Computed values

Crystal  Space group  Functional  Reflectivity (450 nm) [%]  Reflectivity (550 nm) [%]  Reflectivity (633 nm) [%]  Reflectivity (650 nm) [%]
Ta$_2$VC$_2$  C2/m  DFT-r2SCAN  46  49  50  50